DFT results

Crystal; Space group; Case; Theory; Surface energy per unit area [J m-2]
monoclinic chromium(II) fluoride (CrF2); P2_1/c; (001) surface, 9.4 Å film; PBE; 0.89